First-principles data

With DFT-HSE06, we obtain for Pb$_3$Ge$_4$ (R$\bar{3}$m) a calculated E$_{gap}$ of 0.00 eV.
Calculations on Ba4O3F2 (C2/m) with DD-RSH-CAM yield a calculated E$_{gap}$ of 6.11 eV.